slab model of the antipolar orthorhombic Pbca Hf0.5Zr0.5O2 (210) surface (free-standing, 12 cation layers), clean slab, Hf and Zr on alternating planes, indexed to a 10.0 × 5.2 × 5.1 Å bulk cell / r2SCAN+rVV10 (remark: not checked against measurements; the k-mesh can miss a band edge) / IP (surface with the higher vacuum level) 5.88 eV / ionization potential (IP) at the face with the lower vacuum level 5.70 eV / electron affinity of the surface with the higher vacuum level 1.99 eV / depth of the conduction band minimum below the lower of the two surface vacuum levels 1.81 eV / computed E_gap (counting any surface states) 3.89 eV
free-standing HfO2 slab (parent phase: monoclinic P21/c, orientation: (010), cation layers: 2), before adsorption / HSE06 on r2SCAN+rVV10 geometries (remark: this method missed its lab check; it may have no barrier to the lower form; only metastable; the k-mesh can miss a band edge) / depth of the bulk valence band maximum below the average of the two surface vacuum levels 8.14 eV
free-standing ZrO2 slab (parent phase: monoclinic P21/c, orientation: (-111), cation layers: 8), 4 H2O adsorbed on each surface per 44 Å² cell / r2SCAN+rVV10 (remark: the same calculation in HSE06 missed its lab check; some molecules are loosely bound and turn easily; sensitive to the arrangement of H; the k-mesh can miss a band edge) / E_vac − E_VBM(bulk) on the side with the higher vacuum level 5.64 eV / bulk-referenced ionization potential on the side with the lower vacuum level 5.58 eV